Computed values

According to r2SCAN, Zr4CO3 (P2/m) has a crystal density of 7.148 g/cm^3, an average nearest-neighbour interatomic distance of 2.288 Å, a cell length a of 5.457 Å, a unit-cell edge length b of 3.161 Å, a c-axis lattice parameter of 5.723 Å and a β (conventional cell) of 90.14 °.